DFT results

Compound, Space group, System, Method, Remark, Result
CdHg2Se3 (cadmium mercury selenide), Cmc2_1, -, vdW-DF2, -, volume 31.9 Å³/atom
MgIn5Se8 (magnesium indium selenide), I-4m2, "neutral point defect V_In (6-fold site), 28 atoms/cell", r2SCAN, -, density of states within about 0.4 eV of the Fermi level 0.415 states/eV per atom
GeTe (germanium(II) telluride), P4/m, "(001)-oriented surface, slab thickness = 9.9 Å", LDA, doubtful: it includes the strain energy of another functional's geometry, surface energy 0.46 J/m2
VCoSi (vanadium cobalt silicide), Pnma, "(001)-oriented surface, slab thickness = 10.1 Å", PBEsol, -, surface energy 3.32 J/m2
K2AcLaS4 (potassium actinium lanthanum sulfide), P2/m, "neutral point defect V_Ac, 32-atom supercell, referenced to the pure elements", HSE06, doubtful: it includes the strain energy of another functional's geometry, defect formation energy 11.16 eV
ordered W0.5Mo0.5SSe, Pmc2_1, "two-dimensional structure, 2-layer slab", rev-vdW-DF2, -, hole mass (harmonic mean over directions) 1.354 m_e
AlVO4, Cmcm, "(110) surface, 4.5 Å film", HSE06, -, electron affinity 5.75 eV
C2P2TiV3, P3m1, "(11-20)-oriented surface, slab thickness = 7.6 Å", HSEsol, -, work function 4.48 eV
NbMoGe4 (niobium molybdenum germanide), C2/m, "(100)-oriented surface, slab thickness = 12.5 Å", PET-MAD-S 1.6 (machine-learned potential), -, surface energy 1.28 J/m2
CsLaSnF6 (cesium lanthanum tin fluoride), P321, -, PBEsol, doubtful, mean electron mass 0.95 m_e
Mn-Fe compound MnFe4, R-3m, "point defect Zn_Mn, site fraction 1/7", r2SCAN, doubtful: the cell isn't fully relaxed, substitution energy -0.86 eV
Rh2Pt3, I4/mmm, -, WC, -, density of states within about 0.4 eV of the Fermi level 1.595 states/eV per atom
Co2GaAl, Fm-3m, "(110) surface, 6.0 Å film", PBEsol, -, mean distance to the nearest neighbour 2.412 Å; distance between the film's outermost nuclei 4.273 Å; shortest distance between two atoms 2.365 Å
TaNb7AsP7, P2, "neutral Ta-on-Nb antisite (site 1 of 5), 32-atom cell, from the pure elements", rev-vdW-DF2, doubtful: it includes the strain energy of another functional's geometry, defect formation energy 0.08 eV
LiNbF6 (lithium hexafluoroniobate), R-3, "point defect O_F, dopant: O, 4.17%", PBEsol, -, lattice constant a 5.503 Å; lattice constant c 13.52 Å; mean distance from the doped site to its 2 nearest neighbours 1.994 Å; change in volume per atom -0.701 %
Rb2KAs (rubidium potassium arsenide), P6_3/mmc, -, r2SCAN+SOC, -, calculated band gap 0.29 eV
Mn2FeSn, F-43m, "(110) surface, 4.2 Å film", HSE06, -, calculated band gap 0.00 eV
Ti-Ni-Cu-Al compound TiNiCuAl, F-43m, "(110)-oriented surface, slab thickness = 10.4 Å", LDA, -, work function 4.50 eV
Zr2Ni4GaSb, P-3m1, "neutral Sb vacancy, 32-atom cell", HISS, -, density of states within about 0.4 eV of the Fermi level 0.365 states/eV per atom
Pd-Cd compound PdCd, P4/mmm, "(110)-oriented surface, slab thickness = 6.4 Å", r2SCAN, -, work function 4.32 eV
VNiGa, P-6m2, -, HSE03, -, density of states within about 0.2 eV of the Fermi level 0.521 states/eV per atom; mean Fermi velocity 1.671 10⁵ m/s
CNTiZr, R3m, "neutral point defect Ti_Zr, 28 atoms/cell", TPSS, -, density of states within about 0.4 eV of the Fermi level 0.311 states/eV per atom
ordered In0.5Ga0.25Al0.25P, Pc, "neutral point defect V_Al, 32-atom supercell, referenced to the pure elements", MACE-MPA-0 (machine-learned potential), doubtful: a label or description may not fit the structure that was computed, defect formation energy 3.19 eV
HfZr3Sn2N2, P3m1, "Na substituting for Zr (site 1 of 3), 1 in 12", r2SCAN+SOC, -, density of states within about 0.4 eV of the Fermi level 0.426 states/eV per atom